Computed values

compound & symmetry & case & functional & remark & result \\
\hline
β-Si3N4(0001) with 6.0 NH2 and 6.0 NH per nm² & - & Mo atom (in C5MoO5; bonded to 5 C, and to N of the surface) of the adsorbed product of the step Mo(CO)6 → Mo(CO)5* + CO, coverage 0.67 per nm² & PBEsol ΔSCF on r2SCAN+rVV10 geometries & not checked against measurements; the product may have lower forms; less sure for a transition metal in a compound & core-level Mo 3d5/2 binding-energy shift (relative to Mo bonded to 6 C in gaseous hexacarbonylmolybdenum) -2.48 eV \\
the reaction CH3NC(CH3)N* → CH3CNCH3* + N* on Sc/Si-terminated ScSi(010) (axes c < a < b) & - & - & harmonic transition-state theory on optB88-vdW//rev-vdW-DF2 & the same calculation in rev-vdW-DF2 missed its lab check on barriers; the program warned about an electronic state & log10 k$_{fwd}$ (s⁻¹) at 200 °C 1.5; log10 k$_{fwd}$ (s⁻¹) at 300 °C 3.3; log10 k$_{fwd}$ (s⁻¹) at 400 °C 4.6; log10 of the site-normalized backward rate constant in s⁻¹ at unit coverages, 300 °C 8.1 \\
gaseous HSO2 & - & name: hydridodioxosulfur & r2SCAN-D4//ωB97X-D3(BJ) & not checked against measurements & ionisation energy (vertical) 10.63 eV; adiabatic IP (cation undergoes rearrangement) 8.18 eV; vertical electron affinity (VEA) 1.72 eV; vertical photodetachment energy of the anion 2.55 eV \\
SiO2 on Si(001) & - & Si dangling bond (backed by three Si, a model of the Pb1 centre) near the interface, 0.7 Å into the Si from interface 2 & r2SCAN & one site in one model; one charge is only metastable; the same calculation in HSE06 failed its lab check & thermodynamic transition level ε(+1/0) relative to the Si valence band maximum -0.38 eV \\
disordered RuO$_2$ adlayer on Ru(0001) with surface OH coverage of 3.8 per nm² (model of native RuOx on Ru) & - & reaction O-H* + Ru(EtCp)2 → O-Ru(EtCp)* + EtCpH (Ru(EtCp)2 = bis(ethylcyclopentadienyl)ruthenium) at a full inhibitor layer of (dimethylamino)trimethylsilane (bound by SiMe3(NMe2) + H* → SiC3H9* + C2H7N; 2.5 per nm²), less one molecule per cell,, 1.57 nm² cell & optB88-vdW//r2SCAN+rVV10 & not checked against measurements; its electronic state is in doubt; one patch of a glass that a learned potential made; the separated products may be too high & overall energy change of reaction from isolated reactants to isolated products 0.38 eV \\
Pt(MeCp)Me3 adsorbed on bare TiN(111), ending in Ti & - & coverage 1.08 per nm², intact & r2SCAN+rVV10 & partly dissociated, with a bond stretched by over 18%; the slab's magnetism is unchecked; the slab's magnetism is probably much exaggerated; at best metastable, as a reacted form is lower in r2SCAN+rVV10 & Q$_{Bader}$(adsorbate), net -1.89 e; work function change upon adsorption -0.82 eV; magnitude of the net Hirshfeld spin moment on the adsorbate 0.13 Bohr magnetons \\
amorphous InGaZnO_x (In/Ga/Zn molar ratio 2/2/1) & - & O atom (neighbours Ga at 1.82 Å (which has 4 O), In at 2.11 Å (5 O), In at 2.27 Å (6 O); 2.36 Å from the defect) at interstitial H (charge -1; as H on metal; nearest metals In at 2.0 Å, Ga at 2.1 Å, In at 2.2 Å, Ga at 2.6 Å and Ga at 3.0 Å) & r2SCAN & not checked against measurements; a learned potential made the glass; usually not the lowest form at this charge; without the cell's charged background, about 0.2 eV higher per unit of positive charge; with the core hole its sign may differ & initial-state contribution to the O 1s binding energy shift from the average over O atoms in the defect-free film -0.31 eV; O 1s binding energy shift without final-state effects, relative to the same atom in the absence of the defect -0.44 eV \\
the fcc Cu(111) / fcc Ir(111) junction & - & listed from the bottom up, coherent, strained by up to 3.8%, close-packed rows parallel & PBEsol + SOC + Landauer transport & the same calculation in r2SCAN missed its lab check; an idealized interface & ASR (area-specific resistance) 0.469 fΩ m²; average electron reflection coefficient, incident from the bottom Cu 23.2 %; mean electron reflectivity seen from the upper Ir 56.2 %; Landauer conductance per unit area 0.8462 ×10¹⁵ S/m² \\
bare Rh(111) & - & O atom (bonded to C and Si, and to Rh of the surface; one of 3 alike) of intact adsorbed Si(OEt)4, coverage 1.01 per nm² & r2SCAN ΔSCF on r2SCAN+rVV10 geometries & its lab check passed, but had no case like this; the hole is probably overscreened in this small cell & O 1s core-level binding energy relative to E$_F$ (calibrated against one experimental peak) 532.86 eV \\
SiH2I2 adsorbed on Si(100)-(2×1), with one OH and one H on each dimer, and every OH on the same side of the row & - & coverage 0.85 per nm², intact & rev-vdW-DF2//r2SCAN+rVV10 & not checked against measurements & E$_{ad}$ (negative values indicate attraction to the surface) -0.50 eV \\
tungsten & Im$\bar{3}$m & randomly distributed substitutional Al on W sites, 3.0 per 100 lattice sites, atoms at rest, averaged over directions & r2SCAN + Kubo-Greenwood on PBEsol geometries & not checked against measurements; spin-orbit coupling, which is left out, would probably raise it & ρ$_{res}$ 24.4 micro-ohm cm; specific residual resistivity of the defects ρ$_0$/c 8.1 μΩ cm per % of sites \\
bare Ru(0001) surface & - & reaction SiH3(NiPr2) → SiH3* + NiPr2* (dissociative adsorption), 1.01 nm² cell & r2SCAN+rVV10 & other bonds change too & net charge of the reacting Ru atom from Bader analysis of the transition state 0.24 e; net charge of the reacting Si atom from Bader analysis of the transition state 1.69 e; net charge of the reacting N atom from Bader analysis of the transition state -1.05 e \\